| compound | space group | case | method | result |
|---|---|---|---|---|
| BiSbTe3 | R3m | neutral Sb vacancy, 35-atom cell, from the pure elements | PET-MAD-S 1.6+D3(BJ) (machine-learned potential) | formation enthalpy 1.33 eV |
| tetragonal BaLi4P2 | I4_1/amd | neutral Ba vacancy, relative to the pure elements, supercell of 28 atoms | MACE-MPA-0 (machine-learned potential) | formation enthalpy 3.53 eV |
| CuAl4 | I4/mmm | Fe substituting for Cu, 1 in 5 | GGA-PBE | substitution energy E_sub -0.44 eV |
| monoclinic PbSiGe18 | Pm | - | GGA-PBEsol | crystal density 5.460 g/cc; ⟨dNN⟩ 2.456 Å; a-axis lattice constant 7.024 Å; unit-cell parameter b 4.041 Å; lattice parameter c 16.70 Å; β (conventional cell) 98.21 deg |
| rhombohedral AlSc3N4(11-20) surface | R-3m | film thickness 7.8 Å | MACE-MPA-0 (machine-learned potential) | E_surf 2.49 J m⁻² |
| rhombohedral SnPbSe2(11-20) surface | R-3m | film thickness 4.3 Å | GGA-PBEsol | ionization energy 4.67 eV |
| Ge2SiN4 | P21/m | (010) surface, 4.6 Å film | SevenNet-l3i5 (machine-learned potential) | E_surf 2.25 J m⁻² |
| monoclinic Al5PAs2Sb2 | Cm | neutral Al vacancy (next to 1 As, 1 P and 2 Sb), relative to the pure elements, supercell of 30 atoms | PET-OMAD-S (machine-learned potential) | formation enthalpy 2.77 eV |